DFT results

Ga₅Ir₆Mn (Immm) / r2SCAN meta-GGA / bulk modulus K: 243 GPa
LiIn2PS2 (I-4m2) / r2SCAN+rVV10 / bulk modulus K: 50 GPa
α-BaSnP₂O₈ / r2SCAN+rVV10 / bulk modulus K: 70 GPa
TiRu3C (Pm-3m) / r2SCAN meta-GGA / bulk modulus K: 288 GPa
CuRh₄Sc₃ (P4/mmm) / r2SCAN meta-GGA / bulk modulus K: 158 GPa
Mn₂Ra₂Sb₂O (P6₃/mmc) / r2SCAN+rVV10 / bulk modulus K: 47 GPa
La₂SiP (Cmcm) / r2SCAN+rVV10 / bulk modulus K: 73 GPa
Rh₂Sr₃Sb₂ (Pbcm) / r2SCAN meta-GGA / bulk modulus K: 59 GPa
Sn₂ZnCdCu₄S₈ (P4̄2m) / r2SCAN+rVV10 / bulk modulus K: 78 GPa
dichromium carbide (Cr₂C) (P3̄1m) / DFT (PBEsol) / bulk modulus K: 309 GPa
diiron silicide (Fe₂Si) (P3̄m1) / r2SCAN meta-GGA / bulk modulus K: 242 GPa
CuNi2TeO6 (P1) / r2SCAN+U / bulk modulus K: 170 GPa